Calculated properties

According to LDA, the (010) surface of MgLa2Co2 [Immm] (11.4 Å film) (remark: doubtful: it includes the strain energy of another functional's geometry) has a specific surface energy of 1.0 J/m2.

At the r2SCAN+SOC level, the (10-10) surface plane of CaPt2 [P63/mmc, No. 194] (film thickness 13.9 Å) (remark: doubtful: it includes the strain energy of another functional's geometry) shows a specific surface energy of 1.4 J/m2.

According to PET-OMAD-S (machine-learned potential), the (010) surface plane of Ba2AuCu [Amm2, No. 38] (film thickness 4.5 Å) has a specific surface energy of 0.4 J/m2.

According to optPBE-vdW, the (110) surface plane of CrCo5Ga4 [P4/mmm, No. 123] (film thickness 8.0 Å) (remark: doubtful: it includes the strain energy of another functional's geometry) has a specific surface energy of 1.6 J/m2.

At the r²SCAN level, the (110) surface plane of Cs3IrH6 [Fm-3m, No. 225] (film thickness 6.3 Å) shows a specific surface energy of 0.3 J/m2.

According to PET-OMat-S+D3(BJ) (machine-learned potential), the (110) surface plane of chalcopyrite ZnSnN2 (film thickness 6.7 Å) has a specific surface energy of 1.8 J/m2.

At the r²SCAN level, the (001) surface of IrBi2 [C2/m] (11.7 Å film) shows a specific surface energy of 0.5 J/m2.

At the HSE12 level, the (11-20) surface plane of NiAg2Al5 [R3m, No. 160] (film thickness 7.1 Å) (remark: doubtful: it includes the strain energy of another functional's geometry) shows a specific surface energy of 1.1 J/m2.

According to optB88-vdW, the (11-20) surface of 2H-BaNiO3 [P63/mmc] (5.6 Å film) (remark: doubtful: it includes the strain energy of another functional's geometry) has a specific surface energy of 1.2 J/m2.

At the r2SCAN+SOC level, the (110) surface plane of Pb2CdSSe2 [I4mm, No. 107] (film thickness 11.9 Å) (remark: doubtful: it includes the strain energy of another functional's geometry) shows a specific surface energy of 0.2 J/m2.

According to GGA-PBEsol, the (10-10) surface plane of AuPd2InSn2 [P-3m1, No. 164] (film thickness 11.9 Å) has a specific surface energy of 0.7 J/m2.

At the GGA-PBEsol level, the (001) surface plane of TaMo [Pmmm, No. 47] (film thickness 11.4 Å) shows a specific surface energy of 2.8 J/m2.

According to EAM (force field), the (11-20) surface of CoCu2Al4 [R-3m] (5.5 Å film) has a specific surface energy of 1.4 J/m2.

According to HSE06, the (110) surface plane of Nb5Ru3 [P4/mmm, No. 123] (film thickness 6.7 Å) (remark: doubtful: it includes the strain energy of another functional's geometry) has a specific surface energy of 2.4 J/m2.

According to BEEF-vdW, the (11-20) surface plane of Pd2Cu7 [P-31m, No. 162] (film thickness 6.8 Å) (remark: doubtful: it includes the strain energy of another functional's geometry) has a specific surface energy of 1.4 J/m2.

At the PET-OMat-S (machine-learned potential) level, the (11-20) surface plane of RbAuTe [P63/mmc, No. 194] (film thickness 4.7 Å) shows a specific surface energy of 0.1 J/m2.

At the r²SCAN level, the (11-20) surface plane of ScInS2 [P63/mmc, No. 194] (film thickness 3.7 Å) shows a specific surface energy of 0.5 J/m2.

According to HSE06, the (100) surface plane of Rh3GeBi2 [Cmc21, No. 36] (film thickness 5.8 Å) (remark: doubtful: it includes the strain energy of another functional's geometry) has a specific surface energy of 0.8 J/m2.

At the HSE06 level, the (100) surface plane of Cu5Zn2Al [I4/mmm, No. 139] (film thickness 9.3 Å) (remark: doubtful: it includes the strain energy of another functional's geometry) shows a specific surface energy of 1.4 J/m2.

According to GGA-PBEsol, the (010) surface plane of Au7Zn2Ga2 [Imm2, No. 44] (film thickness 6.2 Å) has a specific surface energy of 0.8 J/m2.

At the MACE-MPA-0 (machine-learned potential) level, the (001) surface plane of Hf6Fe5Co [Immm, No. 71] (film thickness 19.8 Å) shows a specific surface energy of 1.9 J/m2.

At the GGA-PBEsol level, the (101) surface plane of IrAuSn4 [P4/mmm, No. 123] (film thickness 3.8 Å) shows a specific surface energy of 0.7 J/m2.

At the GGA-PBEsol level, the (001) surface plane of ScZr4N4 [I4/m, No. 87] (film thickness 9.1 Å) shows a specific surface energy of 1.6 J/m2.

At the vdW-DF2 level, the (10-10) surface plane of LiF2H [R-3m, No. 166] (film thickness 4.3 Å) shows a specific surface energy of 0.7 J/m2.